compound	system	theory	remark	ionization potential [eV]
BiSbSnTe<sub>4</sub>	2D sheet, biaxial in-plane strain ε = +3%	DFT-PBE	-	5.26
VReS4	nanosheet, uniaxial Δa/a0 = +3%, with a the shortest lattice vector	DFT-PBE	-	5.61
As2SeS2	sheet	DFT-HSE06	-	6.35
SeSn	2D sheet	DFT-r2SCAN	doubtful: it relaxed to a cell whose proportions differ from the given one's by over 8%	4.74
BiSb<sub>5</sub>Te<sub>9</sub>	2D sheet	PBE+D3(BJ)	-	5.08
BiInSe3	sheet, +3.6% uniaxial strain in its plane, at right angles to a shortest lattice vector	DFT-r2SCAN	-	6.13
GeCrTe3	sheet, +1.2% biaxial strain in its plane	DFT (LDA)	-	5.34
MoO<sub>3</sub>	2D sheet, uniaxial strain ε<sub>yy</sub> = -0.5%, y in-plane and ⊥ shortest lattice vector	DFT-PBE	-	8.45
Si2AsP	sheet, +2% biaxial strain in its plane	DFT-PBE	doubtful	5.62
S<sub>2</sub>W	2D sheet	DFT-r2SCAN	-	5.92
Cl<sub>3</sub>I<sub>3</sub>PbTi	2D sheet, biaxial in-plane strain ε = +1.6%	WC	doubtful	6.48
MoS<sub>6</sub>W<sub>2</sub>	2D sheet, biaxial in-plane strain ε = +0.5%	rVV10	-	5.93
GaTe	sheet	DFT (LDA)	-	5.23
Li3AlGa2S6	sheet	DFT-PBEsol	-	7.00
CdGeI<sub>4</sub>	2D sheet	DFT-HSE06	-	6.29
CdI<sub>2</sub>	2D sheet	PW91	-	6.45
Hf<sub>2</sub>S<sub>6</sub>Ti	2D sheet, biaxial in-plane strain ε = +1%	DFT-HSE06	-	6.73
Bi<sub>2</sub>InSbTe<sub>6</sub>	2D sheet	PBE+D3(BJ)	doubtful	5.24
BiSbSe<sub>2</sub>Te	2D sheet	DFT-HSE06	-	5.86
HgSe<sub>2</sub>Sn	2D sheet	SCAN	doubtful	5.83
MoSSe	2D sheet, uniaxial strain of +1.6% in the sheet plane, transverse to the shortest primitive vector, no Poisson relaxation	DFT-PBE	doubtful	5.98
O<sub>2</sub>W	2D sheet	DFT-HSE06	-	6.93
Ge2SSe	sheet, -1.2% biaxial strain in its plane	DFT-PBE	-	4.49
CdS<sub>2</sub>Sn	2D sheet	rSCAN	doubtful	6.09
HfIN	2D sheet, biaxial in-plane strain ε = -2%	HSEsol	-	5.28
VCrCl6	sheet, +1% uniaxial strain in its plane, at right angles to a shortest lattice vector, other dimensions held	DFT-PBE	doubtful: a control may not isolate what it is meant to, or may not be quite as described	6.08
TlGaSeTe	sheet	HSE06@PBE	doubtful	5.52
ordered HfSe<sub>1.5</sub>S<sub>0.5</sub>	2D sheet, -1.6% uniaxial strain along the shortest lattice vector	PBE0@PBE	-	6.23
GeBi2Te4	sheet, +3% biaxial strain in its plane	DFT-r2SCAN	doubtful	5.63
PbSe	sheet, +1% uniaxial strain in its plane, at right angles to a shortest lattice vector	DFT-PBEsol	-	4.40
SSeW	2D sheet, +4% uniaxial strain along the shortest lattice vector, other dimensions fixed	DFT-PBEsol	-	5.46
BN	sheet	DFT-PBE	-	5.81